Calculated properties

compound, symmetry, system, functional, remark, result
trigonal PtAsBr, "P3m1, no. 156", -, PBE+D3(BJ), doubtful, N(E) within ~0.2 eV of E_F 0.119 states/eV per atom
tetragonal CrSi₂(110), "I4/mmm, no. 139", 10.9 Å slab, PW91, doubtful, N(E) within ~0.2 eV of E_F 0.616 states/eV per atom
δ-WN(112̄0), "P6̄m2, no. 187", 14.4 Å slab, WC, -, N(E) within ~0.2 eV of E_F 0.519 states/eV per atom
orthorhombic Y₂AlSi₂, "Immm, no. 71", -, r²SCAN, -, N(E) within ~0.2 eV of E_F 0.442 states/eV per atom
tetragonal Co₂B(101), "I4/mcm, no. 140", 4.8 Å slab, GGA-PBEsol, -, N(E) within ~0.2 eV of E_F 1.284 states/eV per atom; spin polarisation of the electronic states near the Fermi level -64.94 %; maximum local spin moment 1.204 μB
tetragonal LaIrSi₃(100), "I4mm, no. 107", 8.6 Å slab, r²SCAN, -, N(E) within ~0.2 eV of E_F 0.428 states/eV per atom
tetragonal Zr₂N(100), "P4₂/mnm, no. 136", 5.4 Å slab, r²SCAN, -, N(E) within ~0.2 eV of E_F 1.137 states/eV per atom
trigonal MgSiAs₂(112̄0), "P3m1, no. 156", 6.0 Å slab, GGA-PBEsol, -, N(E) within ~0.2 eV of E_F 0.864 states/eV per atom
tetragonal HfCoNiSi₂(100), "I4̄m2, no. 119", 5.6 Å slab, vdW-DF-cx, -, N(E) within ~0.2 eV of E_F 0.983 states/eV per atom; maximum local spin moment 0.001 μB
monoclinic CoNiAl₂(100), "P2₁, no. 4", 9.1 Å slab, GGA-PBEsol, -, N(E) within ~0.2 eV of E_F 0.601 states/eV per atom
6R-TaSe₂, -, "nanosheet, number of layers: 1", r²SCAN, -, N(E) within ~0.2 eV of E_F 0.565 states/eV per atom
B31 RhGe, -, -, GGA-PBE, -, N(E) within ~0.2 eV of E_F 0.438 states/eV per atom
trigonal PdNiIn₃(112̄0), "P3m1, no. 156", 4.4 Å slab, revPBE, doubtful, N(E) within ~0.2 eV of E_F 0.689 states/eV per atom
VSi2, -, "(0001) film, about 11 Å thick, with Ti for the outermost V", GGA-PBEsol, doubtful, N(E) within ~0.2 eV of E_F 0.749 states/eV per atom
B2 CoFe, Pm-3m, "(110) surface, 10.0 Å film", GGA-PBEsol, -, N(E) within ~0.2 eV of E_F 0.662 states/eV per atom; spin polarisation of the electronic states near the Fermi level -50.45 %; maximum local spin moment 2.877 μB
monoclinic NiCu₅, "C2/m, no. 12", -, r2SCAN+rVV10, -, N(E) within ~0.2 eV of E_F 0.398 states/eV per atom
tetragonal CoPd₂Ni₂(110), "I4mm, no. 107", 7.4 Å slab, GGA-PBE, -, N(E) within ~0.2 eV of E_F 1.440 states/eV per atom; spin polarisation of the electronic states near the Fermi level -80.16 %; maximum local spin moment 2.012 μB
S-phase MgCuAl₂, -, -, GGA-PBEsol, -, N(E) within ~0.2 eV of E_F 0.274 states/eV per atom
trigonal TaMoN₂, "P3̄m1, no. 164", -, GGA-PBEsol, -, N(E) within ~0.2 eV of E_F 0.392 states/eV per atom; mean Fermi velocity ⟨v_F⟩ 6.191 10⁵ m/s
B2 ZrRu(110), "Pm3̄m, no. 221", 18.3 Å slab, GGA-PBE, -, N(E) within ~0.2 eV of E_F 0.523 states/eV per atom
epsilon-TiO(101̄0), -, 11.6 Å slab, DFT-LDA, -, N(E) within ~0.2 eV of E_F 0.633 states/eV per atom
In, -, "(111) slab, thickness ≈ 8 Å, Ti substituted for the outermost In", r²SCAN, doubtful, N(E) within ~0.2 eV of E_F 0.758 states/eV per atom
NbGe2, P6222, "(0001) surface, 9.1 Å film", PBE+rVV10L, -, N(E) within ~0.2 eV of E_F 0.875 states/eV per atom
orthorhombic Nb₂AsP(100), "Imm2, no. 44", 8.5 Å slab, revPBE, -, N(E) within ~0.2 eV of E_F 0.708 states/eV per atom
pyrite IrO₂(110), -, 5.2 Å slab, vdW-DF2, "doubtful: the cells may differ in a second way, such as a distortion that only some of them made, so their differences needn't come from the stated change", N(E) within ~0.2 eV of E_F 0.384 states/eV per atom
MnP-type PtGe, "Pnma, no. 62", -, SCAN, -, N(E) within ~0.2 eV of E_F 0.228 states/eV per atom
monoclinic HfTiSi₄(001), "P2/c, no. 13", 6.3 Å slab, GGA-PBE, -, N(E) within ~0.2 eV of E_F 0.436 states/eV per atom
trigonal Cr₂NCl(112̄0), "P3m1, no. 156", 9.4 Å slab, GGA-PBEsol, doubtful, N(E) within ~0.2 eV of E_F 0.742 states/eV per atom
beta-brass (CuZn), "Pm3̄m, no. 221", "(110)-oriented surface, 10.5 Å slab", GGA-PBE, -, N(E) within ~0.2 eV of E_F 0.304 states/eV per atom
monoclinic TiSnS₂Se₂, "C2/m, no. 12", "nanosheet, number of layers: 1", PBE+D3(BJ), -, N(E) within ~0.2 eV of E_F 0.215 states/eV per atom
TaW2Ge2Si4, Cm, "(010) surface, 9.2 Å film", GGA-PBEsol, -, N(E) within ~0.2 eV of E_F 0.663 states/eV per atom
NaTl, -, "(001) film, about 8 Å thick, with Ag for the outermost Na", LDA (VWN), -, N(E) within ~0.2 eV of E_F 0.709 states/eV per atom